Calculations on Pd2Te (I4/mmm) with rev-vdW-DF2 yield a DOS within ~0.2 eV of EF of 0.486 states/eV per atom and an average vF of 7.462 10⁵ m/s.
With DFT-PBEsol, we obtain for MgLaZnIn2 (I-4m2) a DOS within ~0.2 eV of EF of 0.283 states/eV per atom, a VRH shear modulus G of 31.96 GPa, a Hill Young's modulus EH of 81.22 GPa, an elastic constant C11 of 89.77 GPa, an elastic constant C12 of 44.17 GPa and an elastic constant C13 of 41.99 GPa.